With DFT-r2SCAN, we obtain for SrCaCuGe2Si (space group Fmmm) a C11 of 173 GPa, a C12 of 18.9 GPa, a C13 of 41.9 GPa, a C22 of 101 GPa, a C23 of 19.5 GPa and a C33 of 163 GPa.
With DFT-r2SCAN, we obtain for ScZrIn2 (space group P4/mmm) a C11 of 139 GPa, a C12 of 49.4 GPa, a C13 of 64.5 GPa, a C33 of 130 GPa, a C44 of 70.7 GPa and a C66 of 41.8 GPa.
With DFT-r2SCAN, we obtain for Li6CuB4O10 (space group P1) a C45 of -20.7 GPa, a C46 of -2.0 GPa and a C56 of -0.3 GPa.
Calculations on V2O3F (space group Cmcm) with r2SCAN+U yield a C11 of 467 GPa, a C12 of 60.7 GPa, a C13 of 122 GPa, a C22 of 119 GPa, a C23 of 128 GPa and a C33 of 370 GPa.